Calculations on the (110) surface of zinc-blende AlAs (space group F-43m) (16.2 Å film) with PBEsol+D3(BJ) (remark: doubtful: it includes the strain energy of another functional's geometry) yield a surface formation energy of 1.10 J/m2.
With DFT (PBEsol), we obtain for the (11-20) surface of BeZn2S3 (space group P3m1) (3.7 Å film) a surface formation energy of 0.41 J/m2.